- MgSc2O(11-20) slab (space group R3m, No. 160), 9.6 Å thin film: optB86b-vdW average DOS within approximately ±0.2 eV of the Fermi level 0.971 states/eV per atom
- Nb2Co, (101) surface slab, thickness of about 10 Å, with substitution of the outermost Co by Ni: DFT-r2SCAN average DOS within approximately ±0.2 eV of the Fermi level 1.120 states/eV per atom
- VO (space group P4/nmm), (001) surface, 4.5 Å film: DFT-PBEsol average DOS within approximately ±0.2 eV of the Fermi level 0.942 states/eV per atom, spin polarization near EF 19.84 %
- Fe2Pt2PdNi(010) slab (space group Cm, No. 8), 5.7 Å thin film: DFT-HSE06 average DOS within approximately ±0.2 eV of the Fermi level 0.272 states/eV per atom, spin polarization near EF -39.04 %, largest single-site spin moment (m_max) 3.574 μ_B
- SrAu3 (space group R-3m, No. 166): BLYP average DOS within approximately ±0.2 eV of the Fermi level 0.302 states/eV per atom, average vF 8.016 10⁵ m/s
- Ti4NiGe3(101) slab (space group I4/mcm, No. 140), 11.0 Å thin film: HISS average DOS within approximately ±0.2 eV of the Fermi level 0.240 states/eV per atom, spin polarization near EF 28.00 %, largest single-site spin moment (m_max) 1.375 μ_B
- vanadium aluminum carbide, (11-20) surface slab, around 7 Å in thickness, indices relative to the ordered structure's axes: DFT (LDA) average DOS within approximately ±0.2 eV of the Fermi level 0.777 states/eV per atom
- Pd3Se2 (space group R32, No. 155): DFT-r2SCAN average DOS within approximately ±0.2 eV of the Fermi level 0.348 states/eV per atom
- Pt7Ag2(0001) slab (space group P-31m, No. 162), 20.7 Å thin film: WC average DOS within approximately ±0.2 eV of the Fermi level 1.157 states/eV per atom
- WFePt2(100) slab (space group I4/mmm, No. 139), 7.5 Å thin film: vdW-DF-C09 average DOS within approximately ±0.2 eV of the Fermi level 0.795 states/eV per atom, spin polarization near EF -28.82 %, largest single-site spin moment (m_max) 2.604 μ_B
- Y3Sc7, (100) surface slab, thickness ≈ 8 Å, indexed as {110} in the underlying cubic cell, Hf substituted for the outermost Sc: DFT-HSE06 average DOS within approximately ±0.2 eV of the Fermi level 1.177 states/eV per atom
- Hf3Ge2(101) slab (space group P4/mbm, No. 127), 8.1 Å thin film: optB88-vdW average DOS within approximately ±0.2 eV of the Fermi level 0.773 states/eV per atom
- Hf3Ti3Ge2Si(10-10) slab (space group P-62m, No. 189), 6.0 Å thin film: optB86b-vdW average DOS within approximately ±0.2 eV of the Fermi level 1.382 states/eV per atom
- MnFe4 (space group R-3m), (0001) surface, 8.0 Å film: WC average DOS within approximately ±0.2 eV of the Fermi level 1.215 states/eV per atom, spin polarization near EF 22.82 %, largest single-site spin moment (m_max) 2.844 μ_B
- Pd2AuGa2(100) slab (space group P4/mbm, No. 127), 3.6 Å thin film: DFT-r2SCAN average DOS within approximately ±0.2 eV of the Fermi level 0.535 states/eV per atom
- PdNiZnIn(110) slab (space group F-43m, No. 216), 4.3 Å thin film: DFT-HSE06 average DOS within approximately ±0.2 eV of the Fermi level 0.345 states/eV per atom
- Pt7Cu4(010) slab (space group P-1, No. 2), 13.8 Å thin film: DFT-HSE06 average DOS within approximately ±0.2 eV of the Fermi level 0.601 states/eV per atom
- LaAu4 (space group I4/mmm), (001) surface, 7.2 Å film: DFT-HSE06 average DOS within approximately ±0.2 eV of the Fermi level 0.350 states/eV per atom
- Y2PTe (space group R-3m): DFT-PBEsol average DOS within approximately ±0.2 eV of the Fermi level 0.365 states/eV per atom, average vF 6.022 10⁵ m/s
- ScCoC2 (space group P4/nmm): DFT (LDA) average DOS within approximately ±0.2 eV of the Fermi level 0.181 states/eV per atom
- Nb2Ru, (001) surface slab, thickness of about 10 Å, with substitution of the outermost Nb by Ta: DFT-r2SCAN average DOS within approximately ±0.2 eV of the Fermi level 1.375 states/eV per atom
- PdNiCu2(10-10) slab (space group R-3m, No. 166), 4.5 Å thin film: DFT-r2SCAN average DOS within approximately ±0.2 eV of the Fermi level 0.652 states/eV per atom, spin polarization near EF -44.80 %, largest single-site spin moment (m_max) 0.911 μ_B
- Mg4Sn3(100) slab (space group Immm, No. 71), 8.1 Å thin film: HSEsol average DOS within approximately ±0.2 eV of the Fermi level 0.379 states/eV per atom
- La3Co3Sb(0001) slab (space group P6_3/m, No. 176), 10.6 Å thin film: DFT-r2SCAN average DOS within approximately ±0.2 eV of the Fermi level 0.708 states/eV per atom, spin polarization near EF -31.62 %, largest single-site spin moment (m_max) 1.870 μ_B
- V2WSi2(100) slab (space group P4/mbm, No. 127), 9.7 Å thin film: DFT-HSE06 average DOS within approximately ±0.2 eV of the Fermi level 0.458 states/eV per atom
- Mn3Sb2 (space group R-3m), (10-11) surface, 17.9 Å film: DFT-PBEsol (remark: doubtful) average DOS within approximately ±0.2 eV of the Fermi level 0.572 states/eV per atom, spin polarization near EF 11.10 %, largest single-site spin moment (m_max) 2.606 μ_B
- Ru2PtAg (space group R3m, No. 160): DFT-HSE06 average DOS within approximately ±0.2 eV of the Fermi level 0.598 states/eV per atom, average vF 6.893 10⁵ m/s
- hexagonal vanadium diboride(10-11) slab, 15.6 Å thin film: DFT-HSE06 average DOS within approximately ±0.2 eV of the Fermi level 0.265 states/eV per atom
- Y2Au2Bi(100) slab (space group P4/mbm, No. 127), 11.8 Å thin film: r2SCAN+D3(BJ) average DOS within approximately ±0.2 eV of the Fermi level 0.620 states/eV per atom
- ScMnGe(10-10) slab (space group P-62m, No. 189), 22.6 Å thin film: DFT-PBEsol average DOS within approximately ±0.2 eV of the Fermi level 0.627 states/eV per atom, spin polarization near EF -15.09 %, largest single-site spin moment (m_max) 2.778 μ_B
- Mg2NiAg(110) slab (space group P4/mmm, No. 123), 15.2 Å thin film: DFT (LDA) average DOS within approximately ±0.2 eV of the Fermi level 0.493 states/eV per atom
- Sc2Au3Ag(110) slab (space group P4mm, No. 99), 5.0 Å thin film: r2SCAN+SOC average DOS within approximately ±0.2 eV of the Fermi level 0.773 states/eV per atom